When H(i)^× in CrCo2Zn2 in I4/mmm (cell size N_atoms = 25) is calculated with vdW-DF-cx, the density of states within about 0.4 eV of the Fermi level is 0.723 states/eV per atom.

When IrCu3 in P63/mmc is calculated with optB86b-vdW, the density of states within about 0.2 eV of the Fermi level is 0.936 states/eV per atom.

We ran SevenNet-0 (machine-learned potential) on Rb2OsO2F4 in C2/m and found that its formation energy is -2.1 eV per atom.

When CaPdIn2(001) surface in Cmcm (3.9 Å thick film) is calculated with PBEsol, the surface energy is 1.2 J/m².

When B(i)^× in Cr4BiSe8 in R-3m (cell size N_atoms = 26) is calculated with r2SCAN+rVV10, the density of states within about 0.4 eV of the Fermi level is 0.255 states/eV per atom, the spin polarisation near the Fermi level is 57.76 %, the net spin moment of the cell is 23.36 μB and the largest spin moment on one atom is 3.245 μB.

We ran PBEsol on Ca4H3F5 in Pm and found that its volume is 12 Å³ per atom.

When YNiZn3 in P21/m is calculated with PBEsol, the lattice constant a is 6.236 Å, the lattice constant b is 4.023 Å, the lattice constant c is 6.687 Å, the density is 6.986 g/cm³, the mean distance to the nearest neighbour is 2.476 Å and the β of the conventional cell is 103.1 °.

When NaScAsPO7 in P1 is calculated with PBEsol, the mean electron effective mass is 0.73 electron masses.

We ran HSE06 on NbPt2(110) surface in I4/mmm (7.2 Å thick film) and found that its calculated band gap is 0.0 eV.

When CaTl2I4(100) surface in C2/m (19.6 Å thick film) is calculated with HSE06 (remark: doubtful: the cells may differ in a second way, such as a distortion that only some of them made, so their differences needn't come from the stated change), the calculated band gap is 3.5 eV.

When Ru5Pt(11-20) surface in P-6m2 (8.1 Å thick film) is calculated with LDA (remark: doubtful: it includes the strain energy of another functional's geometry), the surface energy is 3.9 J/m².

We ran r2SCAN on Mo(Fe) (next to 12 Ni) in MnFe3Ni8 in F222 (1/9 substitution) and found that its lattice constant a is 4.984 Å, its lattice constant b is 7.203 Å, its lattice constant c is 15.01 Å, its mean distance from the doped site to its 12 nearest neighbours is 2.532 Å and its change in volume per atom is 0.879 %.

We ran r2SCAN+SOC on V(La)^× in CaLaY2Ru in P4/mmm (cell size N_atoms = 30) and found that its density of states within about 0.4 eV of the Fermi level is 0.901 states/eV per atom.

When Ca2AgCu3P4 in P-4m2 is calculated with r2SCAN, the density of states within about 0.4 eV of the Fermi level is 0.311 states/eV per atom.

We ran r2SCAN on Sc(i)^× in Sc4N2Se3 in C2/m (cell size N_atoms = 27) and found that its largest shift of a host atom is 0.339 Å.

When the (101) surface of Mg2Pd in I4/mcm (6.3 Å film) is calculated with MS-PBEl, the work function is 3.8 eV.

We ran LDA on Na2ScO6I(11-20) surface in R-3 (5.5 Å thick film) and found that its electron affinity is 4.4 eV.

When EuZn2Sn2(100) surface in P4/nmm (9.1 Å thick film) is calculated with HSE06 (remark: doubtful), the work function is 4.0 eV.

We ran SevenNet-0 (machine-learned potential) on WFe2Al in P4/mmm and found that its elastic constant C44 is 55.60 GPa, its Poisson's ratio (Hill average) is 0.424, its longitudinal speed of sound in a polycrystal is 4.444 km/s, its transverse speed of sound in a polycrystal is 1.613 km/s and its elastic Debye temperature is 231.5 K.

We ran r2SCAN+rVV10 on ScFeAl2(110) surface in P4/mmm (4.1 Å thick film) and found that its work function is 3.7 eV.

We ran HSE06 on Sr2BiI(11-20) surface in R-3m (4.9 Å thick film) and found that its calculated smallest direct gap is 1.570 eV.

We ran r2SCAN+D3(BJ)-ATM on V(F)^× in NaBiF6 (sodium hexafluorobismuthate) in R-3 (32-atom cell, chemical potentials of the pure elements) (remark: doubtful: it includes the strain energy of another functional's geometry) and found that its formation energy is 2.7 eV.

When Co3Cu2Al8(110) surface in Cmmm (19.6 Å thick film) is calculated with HSE06, the calculated band gap is 0.0 eV.

When Ga5P4Sb in Cm is calculated with SevenNet-0 (machine-learned potential), the shear modulus (Hill average) is 27.45 GPa, the Young's modulus (Hill average) is 72.60 GPa, the Poisson's ratio (Hill average) is 0.322, the Vickers hardness (empirical estimate) is 4.146 GPa, the longitudinal speed of sound in a polycrystal is 4.846 km/s and the transverse speed of sound in a polycrystal is 2.482 km/s.

We ran LDA on a (10-10) film of Ti6Bi2P (about 12 Å thick (on the ordered crystal's own axes), with Sc for the outermost Ti) and found that its net magnetic moment is 0.0 μB per atom.

When Hf5Zr2N7 in I4/mmm is calculated with r2SCAN+SOC, the formation energy is -1.9 eV per atom.

We ran PBEsol on Gd substituting for Cd in zinc-blende CdTe in F-43m (1 in 16) (remark: doubtful) and found that its net spin moment of the cell is 6.513 μB and its largest spin moment on one atom is 6.718 μB.

When V(Ru)^× in Y2Ru3Cu in R-3m (cell size N_atoms = 24) is calculated with r2SCAN, the density of states within about 0.4 eV of the Fermi level is 0.836 states/eV per atom.

When W(Ta) (site 1 of 2) in ZrTa3C4 in C2/m (8.33% W doping) is calculated with r2SCAN, the lattice constant a is 10.59 Å, the lattice constant b is 3.190 Å, the lattice constant c is 5.534 Å, the mean distance from the doped site to its 6 nearest neighbours is 2.254 Å and the change in volume per atom is -0.430 %.

When Mg4La3 in I4/mmm is calculated with MACE-MPA-0 (machine-learned potential), the bulk modulus is 30 GPa.

When V(O)^× in Y9In3O2 in P-3m1 (cell size N_atoms = 28) is calculated with PBEsol, the density of states within about 0.4 eV of the Fermi level is 0.862 states/eV per atom.

When Pb(Ir) in A15 Mo3Ir (25% Pb doping) is calculated with PBEsol, the density of states within about 0.4 eV of the Fermi level is 0.893 states/eV per atom.